Computed values

According to r2SCAN with spin-orbit coupling, self-consistent, orthorhombic tantalum iron carbide TaFe7C (#65) has a self-consistent anisotropy constant K in r2SCAN of 1.26 MJ/m³ and a self-consistent anisotropy energy per magnetic atom in r2SCAN of 0.121 meV.
According to HSE, Ba3Ir2O9 (R-3c) has a computed band gap of 2.4 eV.
According to r2SCAN+rVV10, La2Ni2Te5 (P63/mmc) has a density of 6.82 g/cm³, an energy above competing phases of 341 meV/atom, a cohesive energy of 4.22 eV/atom and a states at Fermi level of 0.37 per eV per atom.
According to HSE, monoclinic Y2CaPo4 (#12) has a computed least direct gap of 1.59 eV.
At the r²SCAN level, orthorhombic MoOs8Ir intermetallic (#38) shows a bulk modulus of 407 GPa.
According to r2SCAN+U, monoclinic VAgP2O7 (#14) has a largest atomic moment of 1.55 μB, a magnetisation of 0.18 T and a lead of parallel spins over the best other order of 1 meV per magnetic atom.
According to r2SCAN+rVV10, Ga2TeSe (R3m) has a magnetic moment of 0.0 μB per atom.
According to r2SCAN+rVV10, monoclinic cobalt manganese selenide Co3MnSe4 (#8) has a magnetic moment of 0.2 μB per atom.
According to r²SCAN, Pt3RhO5 (P42/mmc) has a formation energy of -0.4 eV per atom.
According to r2SCAN+U, monoclinic zirconium vanadium oxide ZrV3O9 (#9) (remark: the magnetic order is undecided) has a largest atomic moment of 0.58 μB, a magnetisation of 0.05 T and a lead of parallel spins over the best other order of 0.0 meV per magnetic atom.
According to r²SCAN, Mn2GaC (P63/mmc) has a formation energy of -0.2 eV per atom.
At the r2SCAN+rVV10 level, a rhombohedral C69N4(10-11) slab (#146) (another termination) (remark: may be polar) shows a surface energy of 2.9 J/m².